First-principles data

Compound, Symmetry, Case, Theory, Remark, ⁹¹Zr hyperfine interaction tensor eigenvalue closest to zero [MHz], Zirconium-91 principal hyperfine coupling (intermediate in magnitude) [MHz], Zirconium-91 principal hyperfine coupling (largest in magnitude) [MHz]
monoclinic ZrO2, "P21/c, No. 14", "C_O–Nb_Zr center, charge 0, spin 1/2, on the O site with 4 Zr at a mean 2.21 Å, about C1 symmetry, nucleus: Zr with 6 O at 2.04 to 2.32 Å and 1 C at 2.27 Å, 2.27 Å from the atom with the most spin", HSE, hardly checked against measurements for such a metal; this charge is never the stable one; the isotropic part is numerically unsure by about 3 MHz; the isotropic part lacks core polarization, -18.6, -21.1, -35.9